Compound  Space group  Case  Theory  Result
beta-plumbic oxide  -  -  HSE06  calculated smallest direct gap 0.488 eV
Sn3SeS5  P3m1  -0.75% biaxial strain in the (0001) plane  GW (G0W0@HSE06)  calculated smallest direct gap 2.459 eV
CuAg2SiTe4  #121  -  MACE-MPA-0 (machine-learned potential)  average volume per atom 29.8 A^3/atom
Al2GaIn2Sb5  #160  -  r2SCAN  E_form -0.23 eV/atom